DFT results

| Crystal | Symmetry | System | Theory | Remark | Dopant donor level below the CBM [eV] | Deepest defect transition level, from the nearer of the VBM and CBM [eV] |
|---|---|---|---|---|---|---|
| NaNbO₃ | P2₁2₁2₁, no. 19 | F replacing O (FO) | a hydrogen-like model (on r2SCAN's band mass) | a hydrogen-like estimate | 0.00 | 0.00 |
| Ba₂C₃ | C2/m, no. 12 | N replacing C (NC) | a hydrogen-like model (on r2SCAN+rVV10's band mass) | a hydrogen-like estimate | 0.02 | 0.02 |
| GeSi₁₁As | Cm, no. 8 | P replacing Si (PSi) | a hydrogen-like model (on r2SCAN's band mass) | a hydrogen-like estimate | 0.04 | 0.04 |
| Cd₄ZnO₅ | I4/m, no. 87 | F replacing O (FO) | a hydrogen-like model (on r2SCAN+rVV10's band mass) | a hydrogen-like estimate | 0.00 | 0.00 |
| Pb₂MgNb₂O₁₀ | P2₁, no. 4 | Mo replacing Nb (MoNb) | a hydrogen-like model (on r2SCAN's band mass) | a hydrogen-like estimate | 0.01 | 0.01 |
| NaCa₂NTe | Imma, no. 74 | O replacing N (ON) | a hydrogen-like model (on r2SCAN's band mass) | a hydrogen-like estimate | 0.02 | 0.02 |
| Ag₂TiS₃ | P3, no. 143 | Cl replacing S (ClS) | r2SCAN+rVV10, against HSE06's band edges | - | 0.18 | 0.18 |
| BaSrC₃ | Cm, no. 8 | N replacing C (NC) | a hydrogen-like model (on r2SCAN+rVV10's band mass) | a hydrogen-like estimate | 0.03 | 0.03 |
| K₂SnO₂ | P1̄, no. 2 | F replacing O (FO) | r2SCAN, against HSE06's band edges | - | 1.06 | 1.06 |